At the PBEsol level, the yttrium gold tin sulfide YAuSnS₃ in No. 63 shows a hole mass (harmonic mean over directions) of 0.335 m_e.